First-principles data

orthorhombic NiSi(111)/tetragonal GeO₂(100) interface | r²SCAN+rVV10 (remark: this method failed a lab check: work of separation) | ideal work of separation: 1.42 J m⁻²